Calculated properties

[r2SCAN meta-GGA] amorphous In-Ga-Zn oxide (In:Ga:Zn = 4:1:1), O atom (bonded to 3 In at 2.11 Å), defect-free, quenched sample 5 (remark: such values missed their lab check; a learned potential made the glass): nuclear quadrupole coupling constant C_Q of ¹⁷O = 3.48 MHz, ηQ = 0.53
[PBEsol on HSE06 geometries] monoclinic hafnium oxide, S_O–Mg_Hf center, charge -1, spin 1/2, on the O site with 3 Hf at a mean 2.08 Å, about C1 symmetry (remark: this charge is never the stable one): total net spin on hafnium atoms = 0.06 electrons, total net spin on magnesium atoms = 0.01 electrons, total net spin on oxygen atoms = 0.48 electrons, total net spin on sulfur atoms = 0.45 electrons
[LDA on rescaled PBEsol geometries] iridium in Fm3̄m, step edge parallel to [11̄0] between (110) terraces, unreconstructed, one layer high, from the vicinal (3 3 -1) surface with terraces 5.8 Å wide (remark: rough, as it depends on the slab's thickness; such dipoles came out smaller than the few measured ones): dipole moment per step-edge period μ_step (positive for a work function decrease) = -0.042 D
[r²SCAN+rVV10] bare bixbyite Sc2O3(111), ligand transfer O* + SOCl2 → O-SOCl* + Cl*, which hands Cl to a top Sc atom (originally bonded to 5 O), 1.67 nm² cell: ZPE(TS) − ZPE(adsorbed state) = -0.01 eV, zero-point energy correction to the transition-state energy, relative to the separated reactants = 0.01 eV, zero-point correction to the adsorption energy before reaction = 0.02 eV
[GGA-PBEsol] α-cristobalite SiO2(101) with 4.9 single silanols per nm², band of the Si-O stretch of OH bonded to Hf and Si (one mode per cell) at the reacting site after the step O-HfI3* + NH3 → O-HfI2(NH2)* + HI (earlier: HfI4 binds at O-H and loses I as HI), 1.6 nm² cell (remark: not checked against measurements; another conformer than in r2SCAN+rVV10; the product may have lower forms; rough, from few k-points): sum of the two in-plane components of the infrared intensity per cell = 210 km/mol
[G0W0@ωB97X-D3(BJ)//ωB97X-D3(BJ)] gaseous InH2(NEtMe), name: (ethylmethylamido)dihydridoindium: binding energy of occupied level 1 counted down from the HOMO, degenerate levels counted once = 8.1 eV
[r²SCAN+rVV10] partially I-substituted Si(110):H (one H per top Si atom, 9.6 H nm⁻² exchanged for I), 1.25 nm² cell (remark: a rebuilt layer, which a real surface needn't reach; from a provisional projection): mean ICOHP per I-Si bond, added I with 1 Si neighbors = -5.35 eV, mean ICOBI per I–Si bond, added I with 1 Si neighbors = 0.93
[DD-r²SCAN] hafnium silicate in I4₁/amd, Y_Hf–N_O center, in its lowest form at each charge (remark: the pair may not be bound; the supercell may bias an open shell's anisotropy; not checked against measurements): minimum principal component of the elastic dipole tensor, charge state -1, Fermi level at the valence band maximum (positive for expansion) = 15.3 eV, median eigenvalue of Pij for q = -1 and EF = Ev (positive = lattice expansion) = 17.6 eV, maximum eigenvalue of the elastic dipole tensor Pij for q = -1 and EF = E_VBM (positive = expansive) = 21.0 eV
[harmonic transition-state theory on optB88-vdW//rev-vdW-DF2] reaction cyclo[CH2CH2CHCHCH]* → CpH* + H* on Al/Cu-terminated η2-CuAl(001) (axes b < c < a) (remark: the same calculation in rev-vdW-DF2 missed its lab check on barriers): decadic logarithm of the forward rate coefficient in s⁻¹ at 200 °C = 2.3, decadic logarithm of the forward rate coefficient in s⁻¹ at 300 °C = 4.2, decadic logarithm of the forward rate coefficient in s⁻¹ at 400 °C = 5.6, log10 of the backward rate constant in site⁻¹ s⁻¹ at 300 °C and unit coverages = 4.1
[optB88-vdW//rev-vdW-DF2] CH₃CH₂I(ad) on a Mo(110) slab preloaded with 2.3 C5H4Et groups per nm², 1.75 nm² cell (remark: the same calculation in rev-vdW-DF2 missed its lab check on clean surfaces): surface binding energy of the adsorbate, Eb (negative if bound) = -0.85 eV
[TASK on r²SCAN geometries] La-doped InGaZnO₄ (R3m, 11.1% of In sites substituted, 1.4×10²¹ cm⁻³), crystal with Ga and Zn in separate layers, periodic array of neutral dopants, at the undoped r2SCAN lattice, no spin-orbit coupling (remark: the same calculation in HSE06 missed its lab check): calculated shift in bandgap energy from the undoped to the doped crystal (host-like band edges) = 0.153 eV
[r2SCAN meta-GGA] tantalum diboride in P6/mmm, Sb_Ta center: net Bader charge of antimony = 1.14 e, atomic magnetic moment of antimony = 0 μ_B, relaxation volume ΔV_rel = 8.2 Å3, d_min(Sb-B) = 2.48 Å, d_min(Sb-Ta) = 3.12 Å
[r²SCAN ΔSCF on r²SCAN+rVV10 geometries] β-Si₃N₄(0001) slab terminated by 6.0 NH₂ and 6.0 NH per square nanometer of surface, N atom (in Cl5H5HfN3Si2; bonded to 2 H and Hf; accepting an H bond from N) of the adsorbed product of the step Hf-N-H* + Si2Cl6 → Hf-N-Si(SiCl3)Cl2* + HCl (earlier: HfCl4 binds at N-H and loses Cl as HCl, then NH3 replaces the grafted group's Cl with NH2, releasing HCl (three times); SiCl3 = trichlorosilyl), coverage 0.67 per nm² (remark: its lab check passed, but had no case like this; the product may have lower forms): BE(N 1s) relative to E_vac of the surface prior to adsorption (single-line experimental calibration) = 401.26 eV, N 1s core-level shift with respect to the substrate line = 0.84 eV, N 1s XPS shift due to initial-state effects, measured from the substrate's own peak = 0.19 eV, N 1s final-state shift vs. the substrate line = 0.65 eV
[DLPNO-CCSD(T)/CBS//B3LYP-D4 plus ωB97M-V/SMD solvation] F⁻-induced Ge–Si bond scission in the SiGe model cluster GeH₂(SiH₃)-SiH₃ in water, 1 further explicit water, etchant at 1 mol/L, direct path with no adduct (remark: this method missed its lab check; with so few waters the barrier may be far off; ωB97M-V's barriers for Ge and SiGe are far above those from measured etch rates): activation free energy at 25 °C (largest rise from the reactants or any earlier minimum) = 153.7 kJ/mol, log₁₀(k_TST/s⁻¹) per bond (25 °C, [etchant] = 1 M) = -14.1
[HSE06 hybrid DFT] hexagonal lanthanum oxide, V_O–Ge_La center, charge 0, spin 1/2, on the O site with 4 La at a mean 2.39 Å, about Cs symmetry, nucleus: La with 6 O at 2.32 to 2.84 Å, 3.91 Å from the atom with the most spin (remark: this charge is never the stable one): spin density integrated over the atom's Voronoi cell = 0.078 electrons, atomic s spin population ρs (PAW sphere) = 0.002 electrons, Np↑ − Np↓ in the atom's PAW sphere = 0.004 electrons, Nd↑ − Nd↓ in the atom's PAW sphere = 0.018 electrons, f-projected spin magnetization within the atom's PAW sphere = 0.003 electrons
[HSE06 hybrid DFT] 4H-SiC in P63mc, vanadium (V, which isn't a vacancy) on Si's site next to interstitial H, 4H polytype, charge 0, spin 1, on the quasi-cubic site of Si, about Cs symmetry, nucleus: C with 3 Si at 1.84 Å and 1 V at 1.97 Å, 1.97 Å from the atom with the most spin, mean of 2 alike: isotropic ¹³C hyperfine coupling constant = -11.0 MHz, ¹³C anisotropic hyperfine parameter b (A∥ = a + 2b) = 1.50 MHz, spin density integrated over the atom's Voronoi cell = -0.005 electrons, atomic s spin population ρs (PAW sphere) = -0.004 electrons, Np↑ − Np↓ in the atom's PAW sphere = -0.019 electrons